Calculations on VMnO3 (R-3) (at 3 GPa) with DFT (PBE) yield an a of 4.996 Å, a c-axis length of 14.08 Å, a crystal density of 5.037 g/cc, a mean nearest-neighbour distance of 1.915 Å, a shortest bond length from Mn to its first coordination sphere of 2.019 Å and a longest Mn–X distance (X = first-shell neighbor) of 2.188 Å.

With DFT (PBEsol), we obtain for K2As2SnS6 (P-3) (+1.5% uniaxial strain along [11-20], other dimensions held) a mean nearest-neighbour distance of 2.472 Å, a shortest bond length from S to its first coordination sphere of 2.278 Å and a longest S–X distance (X = first-shell neighbor) of 2.581 Å.